1. ordered In0.5Ga0.5N (space group P3m1), +2% isotropic strain within the (10-10) plane: GFN1-xTB (tight binding) E(ε) − E(0) 5.698 meV atom⁻¹, average in-plane stress (σxx + σyy)/2 (tensile > 0) 3.047 GPa